DFT results

* InP (indium phosphide), In-on-P antisite (In_P), charge +3, spin 1/2, about Cs symmetry, nucleus: P with 4 In at 2.49 to 2.57 Å, 4.51 Å from the atom with the most spin, mean of 2 alike: HSE06 (remark: this charge is never the stable one; the isotropic part lacks core polarization) principal ³¹P hyperfine value (smallest in size) 15.2 MHz, principal ³¹P hyperfine value (middle in size) 16.8 MHz, principal ³¹P hyperfine value (largest in size) 65.7 MHz